{"formula": "amorphous SiO₂ with 4.1 OH/nm²", "case": "reaction O-[C3H9Si]* + HfCp(OMe)3 → O-Hf(C5H5)(OMe)2* + [C3H9Si]OMe (HfCp(OMe)3 = (cyclopentadienyl)trimethoxohafnium) at a full inhibitor layer of (dimethylamino)trimethylsilane (bound by SiMe3(NMe2) + H* → SiC3H9* + C2H7N; 2.8 per nm²), lateral cell area 1.45 nm², under 10 Pa of gas", "xc": "transition-state theory on HSE06-D3(BJ)//r²SCAN+rVV10", "remark": "not checked against measurements; one patch of a glass that a learned potential made; the slab has a lower form; with estimated vibrations", "log10 of the net rate per site in s⁻¹, ignoring competing reactions (150 °C)": -19.8, "log10 of the net rate per site in s⁻¹, ignoring competing reactions (250 °C)": -17.4, "log10 of the net rate per site in s⁻¹, ignoring competing reactions (350 °C)": -15.8}
{"formula": "diamond (carbon)", "case": "interstitial W atom (Wᵢ), electrically neutral", "xc": "HSE06 (partly with r²SCAN force constants) + T-matrix and Boltzmann transport", "remark": "the same calculation in r2SCAN missed its lab check; from a small supercell, whose images affect the defect strongly", "lattice thermal conductivity at 300 K (1e17 defects/cm³) [W/(m K)]": 2560, "lattice thermal conductivity at 300 K (1e18 defects/cm³) [W/(m K)]": 2270, "lattice thermal conductivity at 300 K (1e19 defects/cm³) [W/(m K)]": 1340, "lattice thermal conductivity at 300 K (1e20 defects/cm³) [W/(m K)]": 364}
{"formula": "C(CH₃)(NCH₃)N(CH₃)Si ring adsorbed on Ir(111)", "xc": "RPBE//rev-vdW-DF2", "remark": "the same calculation in rev-vdW-DF2 missed its lab check", "formation energy (against CH4(g), NH3(g), SiH4(g) and H2(g)) [eV]": 4.35}
{"formula": "low-density a-InGaZnO₄ (ρ = 5.24 g/cm³)", "case": "Zn atom (neighbours O at 1.97, 1.98, 2.09 and 2.12 Å; nearest metal Zn at 3.03 Å), pristine, quenched model 6", "xc": "LAK ΔSCF on r²SCAN geometries", "remark": "not checked against measurements; a learned potential made the glass", "core-level Zn 2p binding-energy shift (relative to its element's mean in the defect-free film) [eV]": 0.23}
{"formula": "cubic copper (Cu)", "sg": "Fm3̄m", "case": "sheared along [112̄] on the (111) plane with hydrostatic pressure held at 8 GPa, remaining stresses relaxed, stress and strain referenced to the hydrostatically compressed crystal", "xc": "r2SCAN", "strain normal to the plane (at 14% shear strain) [%]": 0.2, "strain normal to the plane (at 17.5% shear strain) [%]": 0.1}
{"formula": "zinc-blende SiGe", "sg": "F-43m", "case": "P on Si's site, an ordered alloy, charge +1, atom: Ge with 1 P at 2.41 Å and 3 Si at 2.41 Å, 2.4 Å from the defect", "xc": "PBEsol ΔSCF on r²SCAN geometries", "remark": "such values missed their lab check; metastable, as the same atoms form a lower defect; one k-point can split like atoms by about 0.3 eV", "core-level Ge 2p binding-energy shift (relative to the perfect crystal) [eV]": 0.63}
{"formula": "interstitial F atom in a stack of amorphous SiO₂ between two Mo(110) electrodes, with 1.8 excess O atoms per nm²", "case": "5.7 Å from the electrode surface plane at interface 1, inside amorphous SiO₂, 8.9×10¹³ cm⁻²", "xc": "LAK", "remark": "one site in one model", "number of Bader electrons that the electrode gains from the defect": -0.53, "Bader charge of the F atom [e]": -0.87}
{"formula": "*C₂H₂ + *O → *CHC + *OH on Rh(111)", "xc": "harmonic transition-state theory on rev-vdW-DF2", "remark": "this method missed its lab check on barriers", "log10 of the forward rate constant in s⁻¹ (200 °C, per site at unit coverages)": -3.4, "log10 of the forward rate constant in s⁻¹ (300 °C, per site at unit coverages)": -0.4, "log10 of the forward rate constant in s⁻¹ (400 °C, per site at unit coverages)": 1.7, "log10 of the backward rate constant in s⁻¹ (300 °C, per site at unit coverages)": 3.7}
{"formula": "amorphous In-Ga-Zn-O (In:Ga:Zn = 4:2:3)", "case": "O atom (neighbours Zn at 1.87 Å (which has 3 O), In at 2.08 Å (4 O), In at 2.17 Å (6 O); 2.66 Å from the defect) at an O vacancy (charge +1; the missing O was bonded to 2 In and 2 Zn; nearest metals In at 1.9 Å, Zn at 2.2 Å, In at 2.3 Å, Zn at 2.6 Å and In at 3.4 Å)", "xc": "LAK on r²SCAN geometries", "remark": "a learned potential made the glass; this form is never the stable one in HSE06", "net s spin on the atom (in its PAW sphere) [electrons]": 0.005, "net p spin on the atom (in its PAW sphere) [electrons]": 0.062}
{"formula": "silicon (Si)", "case": "As–Pt defect pair (As_Si–Pt_Si), charge 0, spin 1/2, about Cs symmetry, nucleus: Si with 4 Si at 2.35 to 2.36 Å, 3.85 Å from the atom with the most spin, mean of 2 alike", "xc": "HSE06", "net spin on the atom (in its Voronoi cell) [electrons]": 0.043, "net s spin on the atom (in its PAW sphere) [electrons]": 0.003, "net p spin on the atom (in its PAW sphere) [electrons]": 0.009, "net d spin on the atom (in its PAW sphere) [electrons]": 0.004}
{"formula": "single Co atom on unsupported 1H-phase MoSe₂ monolayer with one substitutional O at an upper-face Se site", "case": "at the highest point of the minimum-energy path through the sheet", "xc": "r²SCAN+rVV10", "height above the sheet's mid-plane [Å]": 0.03, "Bader charge of Co [e]": 0.26, "Hirshfeld moment of Co [μB]": 0.92, "net spin moment [μB]": 1, "shortest Co-Mo distance [Å]": 2.21, "shortest Co-Se distance [Å]": 2.43}
{"formula": "amorphous In-Ga-Zn-O (In:Ga:Zn = 2:1:2)", "case": "In atom (bonded to 5 O; 3.70 Å from the defect) at an O vacancy holding one H (charge +1; as H on metal; the missing O was bonded to 1 In, 1 Ga and 1 Zn; nearest metals Ga at 1.8 Å, Zn at 1.9 Å, In at 2.2 Å, In at 3.5 Å and Ga at 3.5 Å)", "xc": "HSE06 on r²SCAN geometries", "remark": "such values missed their lab check, which had only other elements; a learned potential made the glass", "quadrupole coupling C_Q of ¹¹⁵In [MHz]": -251}
{"formula": "OH-terminated α-Al₂O₃(0001) with a bridging-OH coverage of 15.3 per nm²", "case": "reaction O-H* + O-Si(SiCl3)Cl2* → (O)2Si(SiCl3)Cl* + HCl (later ligand exchange; following O-H* + Si2Cl6 → O-Si(SiCl3)Cl2* + HCl; the grafted Si is bonded to one O and two OH of the surface; SiCl3 = trichlorosilyl), 1.37 nm² supercell", "xc": "r²SCAN+rVV10", "remark": "other bonds change too", "zero-point correction to the reaction energy (to the separated products) [eV]": -0.12}
{"formula": "unmodified tungsten (110)", "case": "ordered monolayer of the carboxylic acid C3H6O2 (R-COOH → RCOO* + ½ H2, R = ethyl), molecules packed at 4.04 per nm², 2 to a cell", "xc": "r²SCAN+rVV10 on rev-vdW-DF2 geometries", "remark": "not checked against measurements", "reaction energy per molecule (from the uncoated surface and the gas, negative if favourable) [eV]": -2.37, "work function of the uncoated surface [eV]": 5.02}
{"formula": "diamond-cubic Ge", "sg": "Fd-3m", "case": "Os on Ge's site, net spin 0 μB at charge 0 and 1 μB at charge -1", "xc": "HSE06", "transition level above valence band (0/-1) [eV]": 0.78, "transition level below conduction band (0/-1) [eV]": 0.01}
{"formula": "process e⁻ + AlCl(NH₃) → Al(NH₃)⁻ + Cl (DEA, gas phase, product anion as loosely associated fragments)", "xc": "PBE0-D3(BJ)//ωB97X-D3(BJ)", "remark": "not checked against measurements", "thermochemical threshold energy at 0 K [eV]": 4.87}